Computed values

| Crystal | Space group | Case | Functional | Result |
|---|---|---|---|---|
| SnZrPb2O6 | R3m | uniaxially strained by -1.5% along [0001] | DFT (PBE) | lattice constant a 5.909 Å; lattice constant c 14.45 Å; density 8.213 g/cm³; mean distance to the nearest neighbour 2.138 Å; shortest distance from Sn to its first shell of neighbours 2.051 Å; longest distance from Sn to its first shell of neighbours 2.125 Å |
| ZnCd2MgO4 | Pm | - | DFT (PBE) | lattice constant a 5.396 Å; lattice constant b 3.444 Å; lattice constant c 6.179 Å; density 5.473 g/cm³; mean distance to the nearest neighbour 2.046 Å; β of the conventional cell 90.05 ° |